Stillinger-Weber (force field) run on Cd3HgS4 (P-43m) finished: Debye temperature ΘD from the average sound velocity = 291.7 K
rev-vdW-DF2 run on monoclinic MoReS2Se2 (Cm), freestanding sheet, thickness 1 layer finished: DOS near EF (about ±0.2 eV) = 0.494 states/eV per atom
DFT (PBEsol) run on tetragonal MoGeSi (I4mm) finished: lattice parameter a = 3.243 Å, lattice parameter c = 8.006 Å
WC run on monoclinic ordered Mg0.8Zn0.2O(100) surface (C2/m), 12.9 Å thick film (remark: doubtful: it includes the strain energy of another functional's geometry) finished: surface energy per unit area = 3.44 J/m2
PET-OMAD-S+D3(BJ) (machine-learned potential) run on In2SeS (R3m) finished: cell volume per atom = 25.9 Å³ per atom
SCAN run on rock salt potassium fluoride(001) surface, 10.6 Å thick film (remark: doubtful: it includes the strain energy of another functional's geometry) finished: surface energy per unit area = 0.24 J/m2
r2SCAN meta-GGA run on BiSbSe2Te, sheet finished: electron affinity χ = 4.75 eV
r2SCAN meta-GGA run on monoclinic In6Ga2PAs7 (Pm), silicon substituting for gallium (next to 3 As and 1 P), 1 in every 4 substituted (remark: doubtful) finished: ΔE_sub = 1.37 eV
PBE+D3 run on Mg5ZnO6 (C2/m) finished: theoretical largest energy gap near the Fermi level = 3.423 eV, theoretical highest occupied to lowest unoccupied eigenvalue gap = 3.423 eV
rev-vdW-DF2 run on orthorhombic tin(II) oxide (Pmmn), gallium substituting for tin, -1.6% equibiaxial strain parallel to (100), Ga doping level 12.5% finished: DOS near EF (about ±0.4 eV) = 0.127 states/eV per atom
GFN1-xTB (tight binding) run on orthorhombic Ga2Al2P3As (Pmm2) finished: bulk modulus K = 61 GPa
DFT (PBE) run on monoclinic GeSi2O6 (C2), hydrogen substituting for oxygen (site 2 of 3), 16.7% H substitution finished: lattice parameter a = 9.881 Å, lattice parameter b = 5.029 Å, lattice parameter c = 5.961 Å, ⟨dNN⟩ (dopant site, 2-fold coordination) = 2.012 Å, ΔV_atom/V_atom = 15.97 %
DFT (PBE) run on hexagonal ordered Ge0.75Si0.25(10-10) surface (P63mc), slab thickness 3.4 Å, H-passivated (remark: doubtful: it includes the strain energy of another functional's geometry) finished: E_surf with the bulk solid and H2 molecules as reference states = 0.232 J/m2
r2SCAN meta-GGA run on tetragonal YMnAl(100) surface (P4/nmm), 8.4 Å thick film finished: total magnetic moment per atom = 0.97 Bohr magnetons per atom
SevenNet-l3i5 (machine-learned potential) run on trigonal ScHfZr3AlN2 (P3m1) finished: Voigt–Reuss–Hill shear modulus = 49.59 GPa, Young's modulus (Voigt–Reuss–Hill average) = 132.3 GPa, Γ-point frequency of the computational cell's topmost phonon branch = 445.3 cm⁻¹, mixing energy relative to ScHf4AlN2 and ScZr4AlN2 in the P-6m2 structure = -8.553 meV/atom
DFT-LDA run on SrMn2P2 (P-3m1) finished: DOS near EF (about ±0.4 eV) = 0.864 states/eV per atom, degree of spin polarisation around EF = -9.69 %, maximum site-projected spin moment = 1.541 μB